Computed values

## B at the symmetric [11̄00] tilt grain boundary with (112̄3) boundary plane in hcp Ru, Γ = 1/0.83 atoms/nm²
r2SCAN results
remark: only its sign was checked against measurements; the host has moments that may be an artifact
change in Griffith work of interfacial separation per solute atom (Rice-Wang, negative if embrittling), solute at the energetically preferred site on either fracture surface: 0.06 eV
ΔW_sep per unit area with the solute on its preferred fracture surface, at the most stable site: 0.01 J/m2

## F atom in an interstitial site at the Σ5 (210) symmetric tilt grain boundary with tilt axis [001] in fluorite NiSi₂, Γ = 1/1.30 atoms/nm²
PBEsol results
remark: not checked against measurements; the cut leaves faces that lie above the crystal's plain ones
change in Griffith work of interfacial separation per solute atom (Rice-Wang, negative if embrittling), solute at the energetically preferred site on either fracture surface: -1.96 eV

## interstitial N at the Σ11 (113)[1-10] symmetric tilt grain boundary in L12 Al3Sc, Γ = 1/1.11 atoms/nm²
PBEsol results
remark: not checked against measurements
Rice-Wang change in work of separation per solute atom, solute left in its as-cleaved position (negative if embrittling): 0.01 eV

## Mn impurity at the Σ9 (221)[11̄0] symmetric tilt grain boundary in face-centered cubic Cu, Γ = 1/0.77 atoms/nm²
PBEsol results
remark: only its sign in r2SCAN was checked against measurements
change in Griffith work of interfacial separation per solute atom (Rice-Wang, negative if embrittling), solute at the energetically preferred site on either fracture surface: 0.08 eV

## chlorine at the coincidence-lattice interface between the (111) face of Rh and the (001) face of TiN, one solute per 1.00 nm² of interface, lattice-matched at 16:11 surface cells with a 4.3° twist, mismatch strain of 2.4% and -0.8% taken up by TiN
r2SCAN results
remark: this method missed its lab check; an idealized interface, with no sites tried inside the TiN; the host has moments that may be an artifact
free-surface minus interface segregation energy per solute atom (Rice-Wang, negative = embrittling), with the solute on the Rh fracture surface: -3.30 eV
work of separation with solute minus that without, per area (solute on the Rh side of the fracture): -0.53 J/m2

## Pt segregated at the Σ9 (114)[11̄0] symmetric tilt grain boundary in bcc Mo, Γ = 1/0.84 atoms/nm²
r2SCAN results
remark: only its sign was checked against measurements
Rice-Wang change in work of separation per solute atom, solute left in its as-cleaved position (negative if embrittling): -0.33 eV
Δ(2γ_int), solute left at its as-cleaved site: -0.06 J/m2

## Ni replacing Si at the Σ11 (113)[11̄0] STGB in fluorite-structure CoSi₂, Γ = 1/0.94 atoms/nm²
RPBE results
remark: not checked against measurements; the fracture surfaces are metastable
change in Griffith work of interfacial separation per solute atom (Rice-Wang, negative if embrittling), solute at the energetically preferred site on either fracture surface: -0.23 eV

## O at the coincidence interface of Rh(111) with β-Si3N4(0001), one solute atom per 1.56 nm², matched at 25:3 surface cells, rotated by 30°, Si3N4 strained by 2% and 2%
r2SCAN results
remark: this method missed its lab check; an idealized interface, with no sites tried inside the Si3N4; the host has moments that may be an artifact
free-surface minus interface segregation energy per solute atom (Rice-Wang, negative = embrittling), with the solute on the Rh fracture surface: -0.45 eV
work of separation with solute minus that without, per area (solute on the Rh side of the fracture): -0.05 J/m2

## O-doped Σ3 (112)[11̄0] symmetric tilt grain boundary in bcc W, Γ = 1/0.74 atoms/nm²
PBEsol results
remark: only its sign in r2SCAN was checked against measurements
change in Griffith work of interfacial separation per solute atom (Rice-Wang, negative if embrittling), solute at the energetically preferred site on either fracture surface: -3.54 eV

## interstitial N at the coincidence interface of tetragonal WSi2(110) with N-terminated TiN(111), one solute per 0.71 nm² of interface, lattice-matched at 4:9 surface cells with a 0.2° twist, mismatch strain of 1.2% and 0.4% taken up by TiN
PBEsol results
remark: the same calculation in r2SCAN missed its lab check; an idealized interface, with no sites tried inside the TiN; the fracture surfaces are metastable
Δ(2γ_int) per solute atom in the Rice-Wang model, solute on the WSi₂ fracture surface (negative = embrittling): -0.52 eV

## thorium at the Σ3 (112)[11̄0] symmetric tilt grain boundary in fcc iridium, Γ = 1/0.72 atoms/nm²
r2SCAN results
remark: only its sign was checked against measurements
change in Griffith work of interfacial separation per solute atom (Rice-Wang, negative if embrittling), solute at the energetically preferred site on either fracture surface: -3.08 eV
ΔW_sep per unit area with the solute on its preferred fracture surface, at the most stable site: -0.68 J/m2

## B impurity at the Σ9 (221)[11̄0] symmetric tilt grain boundary in face-centered cubic Rh, Γ = 1/0.87 atoms/nm²
PBEsol results
remark: only its sign in r2SCAN was checked against measurements
change in Griffith work of interfacial separation per solute atom (Rice-Wang, negative if embrittling), solute at the energetically preferred site on either fracture surface: 0.58 eV